Simulation summary

MnVRb2F6 [Fm-3m], Zr(V) defect, 1 of 4 replaced by r2SCAN -> computed widest gap near the Fermi level 1.686 eV, computed gap between filled and empty levels 0.000 eV
HgMnK2Cl6 (110) surface [P-1], film 3.6 angstroms in thickness by PBEsol (remark: not the ground state) -> ionization energy 4.69 eV
YAP (AlYO3) by HSE06 -> bulk modulus 210 GPa; vs expt.: bulk modulus = 192 GPa
Cd4PbS3Se2 [C2/m] by r2SCAN -> lattice constant a 13.26 Å, lattice constant b 3.981 Å, lattice constant c 9.806 Å
Sr2SCl2 [C2/m] by AFQMC -> cohesive energy 4.470 eV/atom
NiAs-type AlAs [P63/mmc], Cu substituting for Al, 8.33% Cu by r2SCAN -> density of states within about 0.4 eV of the Fermi level 0.308 states/eV per atom
Ir4WV3 [Imm2] by PET-OMat-S (machine-learned potential) -> shear modulus (Hill average) 103.1 GPa, Young's modulus (Hill average) 275.1 GPa, highest zone-centre vibration of the computed cell 301.9 cm⁻¹, energy of mixing from VIr and WIr in the Cmmm structure 10.22 meV/atom, Poisson's ratio (Hill average) 0.334, longitudinal speed of sound in a polycrystal 5.068 km/s
InSc5YN7 [R3m] by r2SCANh -> computed widest gap near the Fermi level 1.282 eV, computed gap between filled and empty levels 1.282 eV